Task: estimate the HSE06-D3//r²SCAN+rVV10 result for ZrCp(NMe2)3 adsorbed on β-Si3N4(0001) with 6.0 OH and 6.0 NH per nm² (adsorbed as the whole molecule, 0.67 per square nanometre) (remark: not checked against measurements; the surface is metastable, as it has a lower form; at best metastable, as a reacted form is lower in r2SCAN+rVV10).
Answer: E_slab+ads − E_slab − E_ads,free -0.78 eV

Task: estimate the r²SCAN+rVV10 result for CoCp2 adsorbed on bare α-quartz SiO2(0001), closed by siloxane bridges (adsorbed as the whole molecule, 0.70 per square nanometre) (remark: not checked against measurements).
Answer: E_slab+ads − E_slab − E_ads,free -0.43 eV

Q: What does RPBE//rev-vdW-DF2 give for adsorbed MoOI3 on Mo(110) with preadsorbed O at 8.0 atoms/nm² (simulation cell of 1.12 nm² in the surface plane) (remark: the same calculation in rev-vdW-DF2 missed its lab check on clean surfaces; the layer rearranges into a higher form than its reference, and a lower one may exist)?
A: The chemisorption or physisorption energy (negative if bound) is -1.94 eV.

Q: What does rev-vdW-DF2 give for SiH3N(C(CH3)(NCH3))(CH3) adsorbed on Sc/Si-terminated ScSi(010) (axes c < a < b) (remark: this method missed its lab check)?
A: The chemisorption or physisorption energy (negative if bound) is -2.36 eV and the ΔE_form (ref. CH4(g), NH3(g), SiH4(g), H2(g)) is 1.91 eV.

Q: What does rev-vdW-DF2//r²SCAN+rVV10 give for AlMe2(OiPr) adsorbed on hydroxylated monoclinic HfO2(-111), with 2.3 terminal OH and 2.3 bridging OH per nm² (coverage 0.76 per nm², intact) (remark: not checked against measurements; counts from the monomer, though the vapour can be largely dimers)?
A: The E_slab+ads − E_slab − E_ads,free is -2.63 eV.

Task: estimate the rev-vdW-DF2 result for Zn(C2H5)F adsorbed on Ru(0001) (remark: this method missed its lab check).
Answer: chemisorption or physisorption energy (negative if bound) -1.47 eV and formation energy relative to Zn(s), CH4(g), HF(g) and H2(g) 0.30 eV

Task: estimate the RPBE-D3//r²SCAN+rVV10 result for HNMe2 adsorbed on bare α-Al2O3(0001) (adsorbed as the whole molecule, 0.73 per square nanometre).
Answer: E_slab+ads − E_slab − E_ads,free -1.97 eV

Task: estimate the rev-vdW-DF2 result for SiH2Cl2 on the CH2CHCH2-modified CoSi2(111) slab (silicon termination, initial CH2CHCH2 surface density 6.3 per nm²) (simulation cell of 1.12 nm² in the surface plane) (remark: this method missed its lab check on clean surfaces; the surface itself rearranges; the search may have missed a lower arrangement of the layer).
Answer: chemisorption or physisorption energy (negative if bound) -0.42 eV and adsorption energy difference from the bare surface (positive if weaker) -0.07 eV